Computed values

a free-standing (101) film of 6 cation layers cut from tetragonal (P42/nmc) Hf0.5Zr0.5O2, indexed on a 3.6 × 3.6 × 5.2 Å cell, Hf and Zr in alternate planes, bare, doped with 1 Sr for Hf and 1 O vacancy per 45 Å² cell, dopants in the outermost cation layer; LDA on r²SCAN+rVV10 geometries (remark: not checked against measurements; the doped film is only metastable); solution energy (taking up rock-salt SrO and giving off monoclinic HfO2) -1.885 eV per Sr; change on doping in the vacuum-level step (face near the dopants minus far face) -0.32 eV